DFT results

We ran rSCAN on IrCoRu2Mo2Si6 (#42) and found that its calculated E_gap is 0.00 eV. When AlMoV2 (#131) is calculated with PBEsol, the calculated E_gap is 0.00 eV.